DFT results

Compound, Symmetry, System, Method, Result, experimental value
monoclinic K2Na4Ir2O7, "C2/m, no. 12", -, r²SCAN, enthalpy of formation -1.33 eV atom⁻¹, -
trigonal KLi2WO3F3, "P3, no. 143", -, r2SCAN+rVV10, total magnetic moment per atom 0.00 μB per atom, -
rhombohedral Li4CaPb2, "R-3m, no. 166", nonmagnetic calculation, r²SCAN, volume 21.3 Å3/atom, -
hexagonal Ti2CdN, "P63/mmc, no. 194", -, r²SCAN, theoretical density 6.47 g cm⁻³; formation energy with respect to competing phases -16 meV/atom; E_coh per atom 4.92 eV atom⁻¹; DOS at the Fermi level 0.48 per eV per atom, -
monoclinic Ca2ScAlO5, "Cc, no. 9", -, r²SCAN, theoretical density 3.35 g cm⁻³; E_coh per atom 6.31 eV atom⁻¹, -
monoclinic RaThTi2O6, "P21, no. 4", -, r2SCAN+U, largest atom-resolved magnetic moment 0.68 Bohr magnetons; net magnetization 0.18 T; ferromagnetic stabilization energy relative to the lowest competing magnetic order 1 meV per magnetic atom, -
monoclinic Li5CuO4, "C2/m, no. 12", -, HSE, theoretical E_g^dir 3.04 eV, -
rhombohedral Mn2ScMoO6, "R3, no. 146", -, r2SCAN+U, enthalpy of formation -2.46 eV atom⁻¹, -
CsTaCl6, C2/c, -, r²SCAN, theoretical density 3.63 g cm⁻³; formation energy with respect to competing phases -84 meV/atom; E_coh per atom 3.91 eV atom⁻¹, -
orthorhombic UMoO5, "P2221, no. 17", -, r2SCAN+rVV10, largest atom-resolved magnetic moment 0.92 Bohr magnetons; net magnetization 0.00 T; ferromagnetic stabilization energy relative to the lowest competing magnetic order -30 meV per magnetic atom, -
CsNO3, R3m, -, r2SCAN+rVV10, theoretical density 3.63 g cm⁻³; formation energy with respect to competing phases 23 meV/atom; E_coh per atom 3.94 eV atom⁻¹, CsNO3 (P31): density = 3685 kg/m³ (298 K)
Rb3SbS2F4, P3m1, -, HSE, theoretical E_g^dir 2.87 eV, -
monoclinic TlCrCl3, "C2/c, no. 15", -, r2SCAN+U+rVV10, total magnetic moment per atom 0.00 μB per atom, -
triclinic BaPbLaFeO6, "P-1, no. 2", -, r2SCAN+U, enthalpy of formation -2.38 eV atom⁻¹, -
rhombohedral NaBi(BO3)2, "R-3, no. 148", -, r²SCAN, electron effective mass in the lightest direction 0.85 m_e; electron effective mass in the heaviest direction 8.18 m_e; electron density-of-states effective mass 1.57 m_e; absolute CBM offset between spin channels 0.00 eV; effective hole mass m_h* along the direction of smallest mass 3.38 m_e; DOS effective mass m_d* for holes 23.80 m_e, -
trigonal TlHg2SbTe4, "P-3m1, no. 164", -, r2SCAN+rVV10, modulus of rigidity (G) 10 GPa; modulus of elasticity in tension 29 GPa, -
trigonal Sr3InGeI5, "P3m1, no. 156", -, optB86b-vdW, theoretical E_g 0.29 eV, -
monoclinic CaPtO2, "C2/m, no. 12", -, HSE, theoretical E_g 3.21 eV, -
MgNiO2, P2/m, -, HSE, decrease in HSE06 E_g on switching to the FM configuration 0.74 eV; HSE06 energy gap of the FM spin configuration 4.31 eV, -
orthorhombic HfMnAl, "Amm2, no. 38", -, r²SCAN, largest atom-resolved magnetic moment 3.19 Bohr magnetons; net magnetization 0.24 T; Fermi-level spin polarization magnitude 2 %; ferromagnetic stabilization energy relative to the lowest competing magnetic order -17 meV per magnetic atom, -
triclinic NaMoSe2, "P-1, no. 2", -, r²SCAN, enthalpy of formation -0.83 eV atom⁻¹, -
C3N4, R3m, -, r2SCAN+rVV10, volume 9.8 Å3/atom, -
tetragonal AgAlBr4, "P-42c, no. 112", -, r2SCAN+rVV10, total magnetic moment per atom 0.00 μB per atom, -
monoclinic Rb3CuAu2Bi2, "C2/m, no. 12", -, r2SCAN+rVV10, modulus of rigidity (G) 9.7 GPa; modulus of elasticity in tension 25.2 GPa, -